First-principles data

We ran r2SCAN+U+rVV10 on a (10-10)-oriented copper germanate surface [P-62m] and found that its ionization energy is 7.44 eV.